r2SCAN+DMFT at 600 K with no U on the anions and a fixed double counting predicts that Mn3Fe2N3 in I4/mmm (double counting: fixed, bands: r2scan, kelvin: 600, wavelength: 5000) has a paramagnet's gap in DMFT's optics of 0.0 eV, a reflectance at 5000 nm by DMFT of 83 %, an absorption coefficient at 5000 nm by DMFT of 26.1 per μm, a weight of the conductivity under 0.5 eV by DMFT, as a share of the bands' of 72 %, a solar absorptance of a flat surface by DMFT of 38 % and a daylight transmittance of a metal's 10 nm film by DMFT of 27 %.
r2SCAN+DMFT at 600 K with no U on the anions gives rhombohedral Mg3Ti4N7 in R3 (double counting: following, bands: r2scan, kelvin: 600, wavelength: 5000) a paramagnet's gap in DMFT's optics of 0.0 eV, a reflectance at 5000 nm by DMFT of 89 %, an absorption coefficient at 5000 nm by DMFT of 26.8 per μm, a weight of the conductivity under 0.5 eV by DMFT, as a share of the bands' of 93 %, a solar absorptance of a flat surface by DMFT of 70 % and a daylight transmittance of a metal's 10 nm film by DMFT of 62 %.
r2SCAN+DMFT at 600 K with no U on the anions gives tetragonal Sr4Ti4O11 in P4/mmm (double counting: following, bands: r2scan, kelvin: 600, wavelength: 633) a paramagnet's gap in DMFT's optics of 0.0 eV, a reflectance at 633 nm by DMFT of 8 %, an absorption coefficient at 633 nm by DMFT of 3.2 per μm, a weight of the conductivity under 0.5 eV by DMFT, as a share of the bands' of 80 %, a solar absorptance of a metal's flat surface by DMFT of 78 % and a daylight transmittance of a 10 nm film by DMFT of 94 %.
r2SCAN+DMFT at 600 K with no U on the anions gives ScTi2N3 in Immm (double counting: following, bands: r2scan, kelvin: 600, wavelength: 633) a paramagnet's gap in DMFT's optics of 0.0 eV, a reflectance at 633 nm by DMFT of 64 %, an absorption coefficient at 633 nm by DMFT of 37.6 per μm, a weight of the conductivity under 0.5 eV by DMFT, as a share of the bands' of 95 %, a solar absorptance of a metal's flat surface by DMFT of 37 % and a daylight transmittance of a 10 nm film by DMFT of 79 %.
r2SCAN+DMFT at 600 K with no U on the anions and a fixed double counting gives tetragonal Fe3S in P4/nmm (double counting: fixed, bands: r2scan, kelvin: 600, wavelength: 5000) a paramagnet's gap in DMFT's optics of 0.0 eV, a reflectance at 5000 nm by DMFT of 82 %, an absorption coefficient at 5000 nm by DMFT of 26.4 per μm, a weight of the conductivity under 0.5 eV by DMFT, as a share of the bands' of 84 %, a solar absorptance of a flat surface by DMFT of 38 % and a daylight transmittance of a metal's 10 nm film by DMFT of 27 %.
r2SCAN+DMFT at 600 K with no U on the anions predicts that orthorhombic Sr3Ti3O8 in Cmmm (double counting: following, bands: r2scan, kelvin: 600, wavelength: 633) has a paramagnet's gap in DMFT's optics of 0.0 eV, a reflectance at 633 nm by DMFT of 9 %, an absorption coefficient at 633 nm by DMFT of 4.3 per μm, a weight of the conductivity under 0.5 eV by DMFT, as a share of the bands' of 84 %, a solar absorptance of a metal's flat surface by DMFT of 76 % and a daylight transmittance of a 10 nm film by DMFT of 93 %.
r2SCAN+DMFT at 600 K with U = 4 eV and a fixed double counting predicts that tetragonal CoGa2 in P4/mmm (u: 4.0, double counting: fixed, kelvin: 600, wavelength: 555) has a paramagnet's gap in DMFT's optics of 0.0 eV, a reflectance at 555 nm by DMFT of 37 %, an absorption coefficient at 555 nm by DMFT of 37.1 per μm, a weight of the conductivity under 0.5 eV by DMFT, as a share of the bands' of 93 %, a solar absorptance of a metal's flat surface by DMFT of 49 % and a daylight transmittance of a metal's 10 nm film by DMFT of 41 %.
r2SCAN+DMFT at 600 K with no U on the anions predicts that monoclinic Ca3Ti4N7 in C2/m (double counting: following, bands: r2scan, kelvin: 600, wavelength: 5000) has a paramagnet's gap in DMFT's optics of 0.0 eV, a reflectance at 5000 nm by DMFT of 82 %, an absorption coefficient at 5000 nm by DMFT of 23.9 per μm, a weight of the conductivity under 0.5 eV by DMFT, as a share of the bands' of 98 %, a solar absorptance of a flat surface by DMFT of 72 % and a daylight transmittance of a metal's 10 nm film by DMFT of 72 %.